Computed values

[r2SCAN] A-La2O3, Si dopant on a La site complexed with a Sr dopant on a La site (Si_La–Sr_La), charge state -2 (remark: such values missed their lab check): initial-state O 1s binding-energy shift from the perfect crystal (one atom 3.6 Å from the defect's centre, the lower in value of 2 sorts there) = -0.55 eV, initial-state O 1s binding-energy shift from the perfect crystal (one atom 3.6 Å from the defect's centre, the higher in value of 2 sorts there) = -0.43 eV, initial-state O 1s binding-energy shift from the perfect crystal (one atom 4.1 Å from the defect's centre, the lower in value of 2 sorts there) = -0.45 eV, initial-state O 1s binding-energy shift from the perfect crystal (one atom 4.1 Å from the defect's centre, the higher in value of 2 sorts there) = -0.35 eV, initial-state O 1s binding-energy shift from the perfect crystal (one atom 4.7 Å from the defect's centre) = -0.24 eV, initial-state O 1s binding-energy shift from the perfect crystal (one atom 4.8 Å from the defect's centre) = -0.48 eV
[r2SCAN] rhombohedral perovskite LaAlO3, Sr dopant on a La site complexed with a Sr dopant on a La site (Sr_La–Sr_La), charge state 0 (remark: such values missed their lab check): initial-state O 1s binding-energy shift from the perfect crystal (mean over 2 atoms 3.3 Å from the defect's centre, the lower in value of 2 sorts there) = -0.14 eV, initial-state O 1s binding-energy shift from the perfect crystal (one atom 3.3 Å from the defect's centre, the higher in value of 2 sorts there) = -0.05 eV, initial-state O 1s binding-energy shift from the perfect crystal (mean over 2 atoms 4.2 Å from the defect's centre, the 3rd highest in value of 3 sorts there) = -0.18 eV, initial-state O 1s binding-energy shift from the perfect crystal (one atom 4.2 Å from the defect's centre, the 2nd highest in value of 3 sorts there) = -0.08 eV, initial-state O 1s binding-energy shift from the perfect crystal (one atom 4.2 Å from the defect's centre, the highest in value of 3 sorts there) = 0.12 eV, initial-state O 1s binding-energy shift from the perfect crystal (one atom 4.3 Å from the defect's centre) = -0.09 eV
[r2SCAN] alpha-Al2O3, Cl dopant on an O site complexed with a Zn dopant on an Al site (Cl_O–Zn_Al), charge state 0 (remark: such values missed their lab check): initial-state O 1s binding-energy shift from the perfect crystal (mean over 2 atoms 2.1 Å from the defect's centre) = -0.14 eV, initial-state O 1s binding-energy shift from the perfect crystal (one atom 2.2 Å from the defect's centre) = -0.55 eV, initial-state O 1s binding-energy shift from the perfect crystal (one atom 2.3 Å from the defect's centre) = -0.62 eV, initial-state O 1s binding-energy shift from the perfect crystal (one atom 2.8 Å from the defect's centre) = 0.08 eV, initial-state O 1s binding-energy shift from the perfect crystal (one atom 2.9 Å from the defect's centre) = -0.12 eV, initial-state O 1s binding-energy shift from the perfect crystal (mean over 2 atoms 3.4 Å from the defect's centre) = 0.01 eV
[r2SCAN] monoclinic HfO2 in P21/c, Ca on Hf's site next to a vacancy of O, charge -2, on the O site with 3 Hf at 2.04 to 2.14 Å (remark: such values missed their lab check): initial-state O 1s binding-energy shift from the perfect crystal (one atom 3.2 Å from the defect's centre) = -0.85 eV, initial-state O 1s binding-energy shift from the perfect crystal (one atom 3.3 Å from the defect's centre, the lower in value of 2 sorts there) = -0.81 eV, initial-state O 1s binding-energy shift from the perfect crystal (one atom 3.3 Å from the defect's centre, the higher in value of 2 sorts there) = -0.38 eV, initial-state O 1s binding-energy shift from the perfect crystal (one atom 3.5 Å from the defect's centre) = -0.30 eV, initial-state O 1s binding-energy shift from the perfect crystal (one atom 4.0 Å from the defect's centre) = -0.31 eV